First-principles data

## Ge4SnSiN8 [Pm, monoclinic]
PET-OMAD-S (machine-learned potential) results
atomic volume: 12.7 Å³ per atom

## Ca4PAsI2 [C2/m, monoclinic]
PET-OMat-S (machine-learned potential) results
atomic volume: 30.8 Å³ per atom